Simulation summary

Compound  Space group  System  Theory  Volume [A^3/atom]
AgAlMo8Nb4Ti2  C2/m  under uniaxial strain of +1.6% in the [100] direction  HSE06  16.1
MgAg2GeS4  I-42m  -  PET-MAD-S 1.6 (machine-learned potential)  19.5
GaMgHf4N2  P-6m2  -  optB88-vdW  16.3
CS2  Pbcn  under 2 GPa  PET-OMat-S+D3(BJ) (machine-learned potential)  21.7